A Nb atom (in Cl2Nb; bonded to 2 Cl, and to 4 Mo of the surface) of reacted NbCl5 (split into Cl2Nb (on Mo) and 3 × Cl (on Mo)) on bare Mo(110) (coverage 0.89 per nm²) was studied in r2SCAN ΔSCF on r2SCAN+rVV10 geometries (remark: not checked against measurements; other products may be lower; less sure for a transition metal in a compound), where its XPS chemical shift of Nb 3d5/2 vs. Nb bonded to 5 Cl in NbCl5(g) (adsorbate-free surface work function added) equals -6.67 eV, its initial-state Nb 3d5/2 binding energy shift (vs. Nb bound to 5 Cl in gaseous NbCl5, work function of the adsorbate-free surface added) equals -3.34 eV and its final-state (FS) term of the Nb 3d5/2 CLS (ref. Nb bound to 5 Cl in NbCl5 gas, adsorbate-free surface WF added) equals -3.33 eV.